Computed values

SrBi₂O₆ [No. 162] by HSE06 => theoretical Eg 2.77 eV [experimental value: optical gap 1.93 eV (diffuse reflectance)]
corundum-type gallium(III) oxide, (0001)-oriented surface by band alignment in G0W0 (on r²SCAN's bands) => G0W0 ionization potential of the most stable surface 8.40 eV, E_vac − E_CBM (G0W0, most stable face) 3.09 eV [experimental value: Ga2O3 (C2/m): electron affinity 4 eV (approximate)]
Fe₂Al₃Si [No. 99] by r2SCAN => mass per unit volume 5.01 g cm⁻³, energy relative to competing phases 7 meV/atom, cohesive energy of the solid 4.39 eV per atom, electronic density of states at the Fermi level N(EF) 0.28 per eV per atom
As2Te2Se [R-3m] by r²SCAN+rVV10 => heat of formation -0.05 eV per atom
KGaGe [No. 194] by DD-r²SCANH with spin-orbit coupling => excess of the smallest direct bandgap over the fundamental bandgap at the DD-r2SCANH level 0.23 eV
In2VO5 [Pna21] by r²SCAN+U (remark: the magnetic order is undecided) => total magnetic moment per atom 0.12 μB/atom
Hf₂₄SnSi₇O₆₄ [No. 111] by r2SCAN => heat of formation -3.55 eV per atom
SrSm₂S₂F₄ [No. 139], (001)-oriented surface by r²SCAN+rVV10 (remark: about 1.6 eV less on a face of like energy; 4f levels left out) => electron affinity Eea calculated with a semilocal XC functional 4.74 eV, ionization energy (IE) calculated with a semilocal XC functional 6.81 eV